Computed values

ordered CaMg0.5Zn1.5 in No. 194 / rev-vdW-DF2 / DOS within ~0.4 eV of EF 0.562 states/eV per atom
indium(III) antimonide-IV in No. 63, Ru_In center (site 1 of 2), substituted fraction x = 1/12 / HSE06 / DOS within ~0.4 eV of EF 0.370 states/eV per atom
PdIn2 in No. 140, Pd_i[0] center, calculated in a cell of 24 atoms / HSE06 / DOS within ~0.4 eV of EF 0.342 states/eV per atom
HfWTi2O8 in P-4m2, N substituting for O (next to 1 Ti and 2 W), 12.5% N / PBEsol / DOS within ~0.4 eV of EF 0.383 states/eV per atom
TiMo3S2Te6 in No. 6, Mo-site vanadium (next to 2 S and 4 Te), substituted fraction x = 1/6 / rVV10 / DOS within ~0.4 eV of EF 0.557 states/eV per atom
CaCu2As2 in No. 67 / r2SCAN+rVV10 / DOS within ~0.4 eV of EF 0.276 states/eV per atom
Sr2PtAuN in No. 123, V_Au[0] center, calculated in a cell of 30 atoms / HSE06 / DOS within ~0.4 eV of EF 0.352 states/eV per atom
Ti2PtGe2 in No. 127 / r²SCAN / DOS within ~0.4 eV of EF 0.653 states/eV per atom / shear modulus (VRH average) 78.53 GPa / polycrystalline Young's modulus (Hill) 202.8 GPa / C11 276.6 GPa / C12 132.8 GPa / C13 115.9 GPa
CaLaAuCu in No. 216, Au_La[0] center, calculated in a cell of 32 atoms / HSE03 / DOS within ~0.4 eV of EF 0.586 states/eV per atom
δ′-niobium mononitride / r2SCAN+SOC / DOS within ~0.4 eV of EF 0.192 states/eV per atom
Ag4CuIn in No. 123 / HSE03 / DOS within ~0.4 eV of EF 0.260 states/eV per atom
CuAl2-type iron digermanide, Pb_Ge center, substituted fraction x = 1/16 / PBEsol / DOS within ~0.4 eV of EF 0.573 states/eV per atom / spin polarization near the Fermi level -29.40 % / total magnetic moment per cell 8.838 Bohr magnetons / highest spin moment of any atom 1.264 Bohr magnetons
Zr3Ti3Ge2P in No. 189, W_Ti center, substituted fraction x = 1/9 / r²SCAN / DOS within ~0.4 eV of EF 0.522 states/eV per atom
ZrGa2-type TiAl2, Ag_Ti center, 12.5% Ag doping / mBEEF / DOS within ~0.4 eV of EF 0.431 states/eV per atom
Ti2MnTe6 in P-3m1, neutral Mn interstitial, 36-atom cell / r2SCAN+rVV10 / DOS within ~0.4 eV of EF 0.527 states/eV per atom / spin polarization near the Fermi level 20.57 % / total magnetic moment per cell 16.54 Bohr magnetons / highest spin moment of any atom 4.041 Bohr magnetons
Y2CoIn in No. 63 / vdW-DF2 / DOS within ~0.4 eV of EF 0.832 states/eV per atom
Zr2In in No. 194, H_i[0] center, calculated in a cell of 36 atoms / AM05 / DOS within ~0.4 eV of EF 1.000 states/eV per atom
Ga2GeO in No. 43 / GAM / DOS within ~0.4 eV of EF 0.113 states/eV per atom
Ba5InAl5 in No. 187, Cd_Al center (4-fold site), substituted fraction x = 1/15 / HSE06 (remark: doubtful: the cells may differ in a second way, such as a distortion that only some of them made, so their differences needn't come from the stated change) / DOS within ~0.4 eV of EF 0.534 states/eV per atom
Hf2Pd3Ag in No. 99 / r²SCAN / DOS within ~0.4 eV of EF 0.371 states/eV per atom
ThRuSi3 in No. 107, Ru_Th[0] center, calculated in a cell of 25 atoms / HSE06 / DOS within ~0.4 eV of EF 0.279 states/eV per atom
AgCu2SnSe4 in No. 121, V_Sn[0] center, calculated in a cell of 32 atoms / LDA / DOS within ~0.4 eV of EF 0.617 states/eV per atom
ordered Hf0.5Ti1.5CN in No. 166, V_Ti[0] center (next to 3 C and 3 N), calculated in a cell of 32 atoms / HSE06 / DOS within ~0.4 eV of EF 0.196 states/eV per atom
ScCoTiSi2 in No. 12, V_Si[0] center (3-fold site), calculated in a cell of 30 atoms / vdW-DF3-opt2 / DOS within ~0.4 eV of EF 0.741 states/eV per atom